Calculated properties

SrMgTiPt2 [I-4m2] was studied in DFT-HSE06 (remark: doubtful: it includes the strain energy of another functional's geometry), where its enthalpy of formation equals -0.79 eV atom⁻¹.
Within DFT-PBEsol, the (110) surface of V3S4 [C2/m] (9.2 Å film) (remark: not the ground state) is found to have an E_surf of 1.12 J/m².
Within TASK, a neutral thallium-on-silicon antisite (TlSi) in Tl2MnSiSe4 [I-42m] (cell size N_atoms = 32) (remark: not the ground state) is found to have a total magnetic moment per cell of 19 μB and a largest atomic spin magnetic moment of 4.464 μB.
Within DFT (LDA), ordered RbNaCdTe0.5Se1.5 [Pm] (remark: doubtful: it includes the strain energy of another functional's geometry) is found to have an enthalpy of formation of -0.89 eV atom⁻¹.
VMoGe4 [Cmme] was studied in AM05, where its density of states within about 0.4 eV of the Fermi energy equals 0.376 states/eV per atom.
Within DFT-HSE06, a titanium-on-indium substitution (TiIn) in TiAl3-type Pd3In (site fraction 1/8) is found to have a substitution energy E_sub of -0.21 eV.
Within DFT-HSE06, the (101) surface of MoSi2-type Ti2Pd [I4/mmm] (14.7-Å-thick slab) is found to have a density of states within about 0.2 eV of the Fermi energy of 0.626 states/eV per atom.
The (001) surface of PtPd4Cu4 [I4/mmm] (3.7-Å-thick slab) was studied in r2SCAN+rVV10, where its density of states within about 0.2 eV of the Fermi energy equals 0.972 states/eV per atom.